Sc on Si's site in Si2N2O (Cmc21) (charge +1, spin 1, about C1 symmetry, nucleus: Si with 1 O at 1.61 Å and 3 N at 1.71 to 1.76 Å, 1.76 Å from the atom with the most spin) was studied in r2SCAN on HSE06 geometries (remark: the isotropic part lacks core polarization), where its ²⁹Si a_iso equals 11.4 MHz and its A_dip(²⁹Si) (A∥ = A_iso + 2A_dip) equals -0.15 MHz.
V_N near the HfO₂/GaN(0001) interface (1.5 Å into the GaN from interface 1, the Ga face, (0001), of GaN against HfO2, total charge +2, reaction: H in the N vacancy → the vacancy + H on a nearby anion) was studied in HSE06 + transition-state theory with a kT/h prefactor (remark: one path at one site in one model; an end point may not be fully relaxed; the products have a lower arrangement; not checked against measurements), where its log10 of the ZPE-corrected reverse rate constant in s⁻¹ at 125 °C equals 4.4 and its log10 of the ZPE-corrected reverse rate constant in s⁻¹ at 400 °C equals 8.1.
Within r2SCAN with half a core hole, an O atom (neighbours Ga at 1.84 Å (which has 4 O), Ga at 1.85 Å (4 O), Ga at 2.02 Å (4 O)) in amorphous oxide of Ga and Zn in the atomic ratio 5:1 (pristine, quenched model 5, 1 eV broadening, energies calibrated against the measured ZnO peak) (remark: not checked against measurements; a learned potential made the glass) is found to have an O K-edge XAS peak cross-section (1st of 4 peaks) of 1.00 Mb, an O K-edge absorption cross section at the 2nd of 4 peaks of 1.10 Mb, an oxygen K-edge X-ray absorption cross section at peak 3 of 4 of 1.11 Mb and a peak absorption cross section σ_peak at the oxygen K edge (4th peak out of 4) of 0.45 Mb.
An In atom (bonded to 6 O at 2.12 to 2.53 Å) in amorphous phase of In-Ga-Zn-O with 3:1:1 cation stoichiometry (pristine, quenched model 7) was studied in r²SCAN (remark: such values missed their lab check, which had only other elements; a learned potential made the glass), where its ¹¹⁵In NMR quadrupolar coupling parameter C_Q equals 215 MHz and its EFG tensor asymmetry equals 0.68.
Pt impurity at the Sigma 3 (111) symmetric tilt boundary about [1-10] in bcc Mo (most stable site, solute coverage of 1 atom per 0.69 nm²) was studied in r²SCAN, where its distance from the Pt solute to the nearest Mo atom equals 2.80 Å, its net Bader charge of the Pt solute equals -1.25 e and its Voronoi volume of the Pt solute equals 18.3 Å3.
Within HSE06 ΔSCF on r2SCAN+rVV10 geometries, a Si atom (bonded to H and 3 C) of intact adsorbed SiHMe3 on HfO₂(-111) (monoclinic, clean surface) (adsorbed at a surface density of 0.76 × 10¹⁴ per cm²) (remark: not checked against measurements) is found to have a core-level Si 2p3/2 binding-energy shift (relative to Si bonded to H and 3 C in gaseous SiHMe3) of 0.09 eV.
Within PBEsol, a single Fe atom adsorbed on 4H-SiC(0001) whose top-layer Si atoms each carry one H (remark: the same calculation in r2SCAN+rVV10 missed its lab check on barriers; the search for paths was incomplete; a saddle lies slightly off the traced path) is found to have a surface migration energy by the hopping mechanism, easiest direction of 0.948 eV.
HfO₂ in the tetragonal P42/nmc structure with La replacing 6.25% of the cations and H replacing 3.12% of the anions (zero stress, one Hf₃₀La₂O₆₂H₂ special quasirandom structure (SQS)) was studied in r2SCAN+rVV10 (remark: the tetragonal cell is distorted, and is tetragonal only on average), where its mass density equals 10.225 g/cm^3 and its effective polar-mode frequency equals 211 cm⁻¹.
Within r2SCAN+rVV10, the etch step *Ta + *OH + HCl(g) + H2O(g) → *Ta-Cl + H2O(g) + H2O(g) (HCl turning OH into H2O, with H2O as the proton's relay) on amorphous Ta₂O₅ surface bearing 4.7 OH per square nanometer (site Ta initially bonded to O at 1.90, 1.90, 1.90, 2.04, 2.09 and 2.10 Å, 1.27 nm² cell) (remark: one patch of a glass that a learned potential made; the saddle covers only a later part of the step; the surface is metastable, as it has a lower form) is found to have a Ta-Cl distance at the transition state (a bond that the reaction forms) of 3.09 Å, an O-H bond length at the saddle point, shorter of two new bonds of 1.00 Å, an O-H bond length at the saddle point, longer of two new bonds of 1.05 Å, a scissile Cl–H bond length in the transition structure of 2.00 Å, a scissile O–H bond length in the transition structure of 1.44 Å and a scissile O–Ta bond length in the transition structure of 2.17 Å.
Within r²SCAN, S dopant on the Si lattice site at the positive (interstitial) Frank partial in silicon (No. 227) (Burgers vector 1/3⟨111⟩, line along ⟨110⟩, fault plane (111), core structure: 5/7 ring, with every atom fourfold, one defect per 15.4 Å of line) is found to have a nearest-neighbor distance of S in bulk, q = +1 of 2.44 Å, a Löwdin charge of S in the bulk, charge state +1 of -0.08 e and a m_Hirshfeld(S) in the bulk, q = +1 of 0.06 μ_B.
Cd on the Si site (Cd(Si)) in rhodium silicide (No. 62) (rich limits from the elemental reference phases or the onset of spontaneous vacancy formation, neglecting secondary compound phases) was studied in PBEsol on r2SCAN geometries (remark: not checked against measurements), where its solution energy of Cd under Rh-rich conditions, relative to bulk Cd equals 1.02 eV and its solution energy of Cd under Si-rich conditions, relative to bulk Cd equals 2.79 eV.
Within HSE06, an interstitial Ar atom (Arᵢ) in cubic boron arsenide (No. 216) (Δμ_i = 0 for all elements, relative to the elemental phases) (remark: a lower state may be missing; not converged with the cell's size; not checked against measurements) is found to have a defect formation energy E^f for a mid-gap Fermi level of 11.30 eV, a most stable charge state with the Fermi level at midgap of 0.00 e and a defect formation energy at the valence band maximum (q = 0) of 11.30 eV.
single Cs atom on freestanding 1H-phase MoTe₂ monolayer with two Te vacancies on opposite faces at nearest sites was studied in rev-vdW-DF2 on r2SCAN+rVV10 geometries (remark: the same calculation in r2SCAN+rVV10 missed its lab check), where its E_ads at the most favorable site, referenced to the isolated atom, positive for binding equals 2.35 eV, its relative energy of the permeation transition state (reference: isolated atom) equals 0.28 eV, its energy at the most stable site relative to an adatom on the pristine sheet equals -0.95 eV and its transition-state energy of through-layer migration, adatom on the pristine layer as reference equals 1.67 eV.
Within PBEsol on r2SCAN geometries, interstitial V in amorphous Ti₄₂Si₈N₅₀ (initially placed in the largest voids and relaxed, averaged over sites) (remark: not checked against measurements; a learned potential made the glass) is found to have a solution energy referenced to bulk V of -0.85 eV.
Within r2SCAN+rVV10 on rev-vdW-DF2 geometries, an ordered monolayer of the carboxylic acid C13H23F3O2 (R-COOH → RCOO* + ½ H2, R = 12,12,12-trifluorododecyl) on bare Ni(111) (4.81 molecules per nm², 1 per cell) (remark: not checked against measurements) is found to have a SAM formation energy per molecule vs the unfunctionalized surface and gas-phase precursor (negative if exothermic) of -2.12 eV and a surface work function prior to functionalisation of 5.02 eV.
A Zn atom (bonded to 4 O; 3.94 Å from the defect) at an O vacancy (charge +2; the missing O was bonded to 1 In and 2 Ga; nearest metals Ga at 1.7 Å, Ga at 2.2 Å, In at 2.3 Å, Zn at 3.1 Å and In at 3.3 Å) in amorphous In-Ga-Zn oxide (In:Ga:Zn = 2:1:1) was studied in HSE06 on r2SCAN geometries (remark: such values missed their lab check; a learned potential made the glass; includes a lasting rearrangement of the glass), where its C_Q(⁶⁷Zn) equals 22.3 MHz.
The Ga-Ca pair (Ga(Al)–Ca(Al)) in alpha-aluminium oxide (No. 167) (charge 0, spin 1/2, about C1 symmetry, nucleus: Ca with 6 O at 2.08 to 2.32 Å, part of the defect, 4.13 Å from the atom with the most spin) was studied in HSE06 (remark: the isotropic part lacks core polarization), where its ⁴³Ca hyperfine tensor eigenvalue of smallest absolute value equals -5.69 MHz, its intermediate-magnitude principal value of the ⁴³Ca hyperfine tensor equals -5.71 MHz and its largest-magnitude principal value of the ⁴³Ca hyperfine tensor equals -14.6 MHz.
polar orthorhombic (Pca21) Hf0.5Zr0.5O2 with Ba on 3.12% of the cation sites and compensating vacancies on 1.56% of the O sites ((111) film at +1% biaxial strain, one quasi-random Zr16Hf15BaO63 cell, uniform polarization reversal with oxygen crossing the cation planes, through Pbcm) was studied in LDA (remark: not checked against measurements), where its polarization switching barrier equals 150.1 meV per formula unit, its end-point energy difference of the switching path (final minus initial) at fixed dopant arrangement equals 2.2 meV per formula unit and its half the switched polarization along c equals 65.2 μC/cm².
Within r²SCAN, an O vacancy holding one H in amorphous In-Ga-Sn oxide (In:Ga:Sn = 4:1:1) (charge -1, with H bonded to Sn at 1.75 Å, In at 1.98 Å, and 2.48 Å from the nearest O) (remark: a learned potential made the glass; this method's wavenumbers just missed their lab check) is found to have a highest harmonic vibrational frequency of H of 1822 cm⁻¹ and a q_Bader(H) of -0.46 e.
Pca2₁ ZrO₂ with Sc on 6.25% and Mo on 3.12% of the cation sites (no applied stress, one quasirandom Zr₂₉Sc₂MoO₆₄ supercell, single-domain homogeneous reversal, Pbcm-mediated, O crossing from one side of the cation planes to the other) was studied in r²SCAN (remark: the same calculation in r2SCAN+rVV10 missed its lab check; real films switch at far lower fields), where its theoretical intrinsic coercivity from the steepest slope of the polarization-reversal path, forward equals 14.6 MV/cm and its intrinsic coercive field from max. dE/dP along the path, backward switching equals 14.6 MV/cm.
The band of the rock of CH3 bonded to N (the 2nd highest in wavenumber of 3 such; one mode per cell) at the reacting site before the step O-H* + (O)2Hf(C5H5)(NMe2)* → (O)3Hf(C5H5)* + HNMe2 (earlier: HfCp(NMe2)3 binds at O-H and loses NMe2 as HNMe2, then the grafted group loses NMe2 as HNMe2 to another O-H) on amorphous SiO2 with 4.1 OH per nm² (1.5 nm² cell) was studied in rev-vdW-DF2 (remark: not checked against measurements; one small patch, and a learned potential made the glass), where its integrated IR absorption intensity per cell, polarised along the surface normal equals 1.9 km/mol.
Within transition-state theory with Eckart tunneling on r2SCAN-D4//ωB97X-D3(BJ), gas-phase protolytic ligand exchange between NbI₅ and (CH₃)₂NNH₂ forming Nb(CH₃N(CH₃)NH)I4 and HI (remark: the same calculation in ωB97M-V missed its lab check on rates; part of the path wasn't followed, so the barrier may be higher; overstated, as the saddle lies below the reactants) is found to have a log10 k at 100 °C (high-pressure limit, k in cm³ molecule⁻¹ s⁻¹) of -15.7, a log10 k at 200 °C (high-pressure limit, k in cm³ molecule⁻¹ s⁻¹) of -15.8, a log10 k at 300 °C (high-pressure limit, k in cm³ molecule⁻¹ s⁻¹) of -15.9 and a log10 k at 400 °C (high-pressure limit, k in cm³ molecule⁻¹ s⁻¹) of -15.9.
Within PBEsol, a 4-atom Re cluster on θ-TaN(0001), with a full layer of NH in the places of the next N (unreacted with the surface) (remark: the same calculation in r2SCAN+rVV10 missed its lab check; a lower flat form between the capping groups may have been missed; rests on an intact structure that is metastable against reacting with the surface; an idealized termination) is found to have a relative energy of the upright or heaped isomer with respect to the flat-lying isomer of -4.61 eV.
The reaction C2H2(g) → C2H2* (addition to dangling bonds; one C atom bonds to each site) at two top atoms that face each other across a trough (bare C and bare C) on otherwise H-covered diamond(110) (1.07 nm² cell) was studied in rev-vdW-DF2//r2SCAN+rVV10 (remark: not checked against measurements), where its E_ads of the unreacted molecule (negative = bound) equals -0.25 eV and its reaction energy from separated reactants to product equals -4.72 eV.
Within PBE0-D3(BJ)/SMD//B3LYP-D4, the attack of the HO₂⁻ anion on the Si-N bond of the silicon nitride model cluster Si(NHSiH₃)(NH₂)₂-NHSiH₃ in aqueous solution, cleaving it with the O-O bond of the anion preserved (3 additional explicit H₂O, etchant at 1 mol L⁻¹, associative reaction path) (remark: this method missed its lab check; ωB97M-V's Si-N barriers are far below those from measured etch rates) is found to have an activation free energy at 25 °C (largest rise from the reactants or any earlier minimum) of 50.3 kJ mol⁻¹ and a log10 of the reaction rate per bond in 1/s from the Eyring equation at 25 °C with 1 M etchant of 4.0.
the reaction Hf(NH2)Cp2Cl2* → Hf(NH2)Cp2Cl* + Cl* on Hf/N-terminated HfN(100) was studied in harmonic transition-state theory on RPBE//rev-vdW-DF2, where its log10 of the backward rate constant in site⁻¹ s⁻¹ at 300 °C and unit coverages equals 2.2.
The vacancy-Sn pair (Vac(O)–Sn(Ga)) in beta-gallia (mean bond lengths 1.84 Å to the 4 O neighbours of the Ga site and 1.91 Å to the 3 Ga neighbours of the O site, net magnetization 1 μB at charge +2 and 0 μB at charge +1, metastable configuration of charge +2) was studied in DD-r2SCAN (remark: one charge is never the lowest (negative U); the pair isn't bound at some charges), where its (+2/+1) level relative to the valence band maximum equals 1.87 eV and its (+2/+1) level's depth below the conduction band minimum equals 3.67 eV.
Al on the Ti site (Al(Ti)) in rutile (titania) (μ_tot(q = +1) = 2 μB, μ_tot(q = 0) = 1 μB) was studied in HSE06 + one-dimensional multiphonon theory (remark: the carrier changes its orbital on the way; depends on the cell's size; from an extrapolated curve; other routes probably dominate; such values missed their lab check badly, and real capture can be far faster), where its direct multiphonon-emission cross section for conduction-band electron capture at room temperature, q = +1 equals 1.2e-24 cm², its direct multiphonon-emission cross section for conduction-band electron capture at 450 K, q = +1 equals 1.2e-23 cm² and its electron trapping coefficient at room temperature via direct multiphonon emission, trap charge state +1 prior to capture equals 1.5e-17 cm³/s.
The Mg-B pair (Mg(Si)–B(Si)) in β-silicon nitride (charge 0, spin 1/2, about C1 symmetry, nucleus: Si with 4 N at 1.70 to 1.92 Å, 2.72 Å from the atom with the most spin) was studied in HSE06 (remark: the isotropic part lacks core polarization), where its ²⁹Si a_iso equals -42.6 MHz and its A_dip(²⁹Si) (A∥ = A_iso + 2A_dip) equals -4.32 MHz.
Within one-shot HSE06 on r2SCAN+rVV10 orbitals and geometries, a free-standing (001) film of 6 cation layers cut from polar orthorhombic (Pca21) HfO2 (polar axis c, 1×2 cell, with 2 × (OH⁻ added on the positive face and H⁺ added on the negative face), doped with 1 Be for Hf and 1 O vacancy per 52 Å² cell, dopants in the middle layers) (remark: not checked against measurements; includes a rearrangement of a face) is found to have a doping energy per Be atom, wurtzite BeO source and m-HfO₂ sink of 1.081 eV per Be.
Within r2SCAN+rVV10, orthorhombic Pca2_1 HfO₂ with La and Si on 12.5% and 6.25% of the cation sites and compensating V_O on 3.12% of the O sites (zero stress, single Hf₂₆La₄Si₂O₆₂ SQS, lowest-energy unconstrained switching path found, 32 f.u. reversed) (remark: not checked against measurements; its saddle is one of uniform reversal) is found to have a polarization switching barrier of 52.2 meV per formula unit.
The reaction Si-O + H2 → Si-H + H-O of one molecule with one Si-O bond in non-crystalline Hf₂Si₂O₅N₂ (single Si–O bond (1.61 Å) selected for a low-lying transition state, with the Si under attack coordinated by 3 O + 1 N and the leaving O coordinated by 1 Si + 1 Hf, angle to the bond 97°) was studied in r2SCAN+rVV10 (remark: a learned potential made the glass; other bonds change too; the attacked bond doesn't fully break; a higher saddle may lie on the way), where its transition-state ΔZPE with respect to the free molecule and the bare glass equals 0.13 eV.